DFT results

[PBEsol on r2SCAN+rVV10 geometries] vacuum-separated HfO2 (100) slab containing 8 cation planes and constructed from the tetragonal structure (space group P42/nmc), indexed on a 3.6 × 3.6 × 5.2 Å cell, with 1 × (O replaced by 2 Cl) on each face per 37 Å² cell (remark: not checked against measurements): energy of the uncleaved crystal above the bulk monoclinic phase (space group P21/c) = 134.8 meV per cation